Computed values

- CrAt3 in R-3: r²SCAN+rVV10 magnetic moment per atom 0.75 Bohr magnetons per atom
- EuFeTeO6 in P-31c: r²SCAN+U magnetic moment per atom 1.22 Bohr magnetons per atom
- GdAu2(SO4)4 in C2/m: r²SCAN magnetic moment per atom 0.35 Bohr magnetons per atom
- Ti6VSb in Amm2: r²SCAN magnetic moment per atom 0.00 Bohr magnetons per atom
- TlReCl6 in C2/c: r²SCAN+rVV10 magnetic moment per atom 0.25 Bohr magnetons per atom
- Tl3Bi3PuS8 in R-3m: r²SCAN+rVV10 magnetic moment per atom 0.00 Bohr magnetons per atom
- La2InGe in Amm2: r²SCAN magnetic moment per atom 0.25 Bohr magnetons per atom
- AcAmN2 in R-3m: r²SCAN magnetic moment per atom 1.50 Bohr magnetons per atom
- Cs3Ce2BiSe6 in C2/m: r²SCAN+rVV10 magnetic moment per atom 0.17 Bohr magnetons per atom
- Ni3Ir3Ga2 in Pmmm: r²SCAN magnetic moment per atom 0.00 Bohr magnetons per atom
- YMg6Zr in P4/mmm: r²SCAN magnetic moment per atom 0.00 Bohr magnetons per atom
- KEuPO4 in Pnma: r²SCAN magnetic moment per atom 1.00 Bohr magnetons per atom
- Ti6InGe in Amm2: r²SCAN magnetic moment per atom 0.00 Bohr magnetons per atom
- Na2ReBr6 in R-3: r²SCAN+rVV10 magnetic moment per atom 0.00 Bohr magnetons per atom
- FePd4Ag2 in R-3m: r²SCAN magnetic moment per atom 0.00 Bohr magnetons per atom
- Ti2V2Pd in I4/mmm: r²SCAN magnetic moment per atom 0.00 Bohr magnetons per atom
- Cu5RhBr12 in C2/m: r²SCAN+U+rVV10 magnetic moment per atom 0.22 Bohr magnetons per atom
- LaMgGe in Pnma: r²SCAN magnetic moment per atom 0.26 Bohr magnetons per atom
- Ba2YbTaO6 in Fm-3m: r²SCAN magnetic moment per atom 0.10 Bohr magnetons per atom
- RhNpRuO6 in P-31c: r²SCAN magnetic moment per atom 0.00 Bohr magnetons per atom
- TiFeNiRh in Pmmm: r²SCAN magnetic moment per atom 0.69 Bohr magnetons per atom
- Cs2Ni3InF12 in R-3m: r²SCAN+U magnetic moment per atom 0.00 Bohr magnetons per atom
- K3Sc2PaSe6 in C2/m: r²SCAN+rVV10 magnetic moment per atom 0.00 Bohr magnetons per atom
- LiRu2(P2O7)2 in P-1: r²SCAN magnetic moment per atom 0.14 Bohr magnetons per atom
- NaPu(CO3)2 in Pmc21: r²SCAN+U magnetic moment per atom 0.00 Bohr magnetons per atom
- PbNiCo3O8 in C2/m: r²SCAN+U magnetic moment per atom 0.00 Bohr magnetons per atom
- Na4RuN3 in Cc: r²SCAN magnetic moment per atom 0.00 Bohr magnetons per atom
- Ag6ReBr12 in R-3: r²SCAN+rVV10 magnetic moment per atom 0.06 Bohr magnetons per atom
- MnCo5Ga6 in Immm: r²SCAN magnetic moment per atom 0.00 Bohr magnetons per atom
- KSrRhO3 in C2/m: r²SCAN magnetic moment per atom 0.00 Bohr magnetons per atom
- SrLa5In3 in P-62m: r²SCAN magnetic moment per atom 0.22 Bohr magnetons per atom
- Sr2MnHfO6 in C2/m: r²SCAN+U magnetic moment per atom 0.00 Bohr magnetons per atom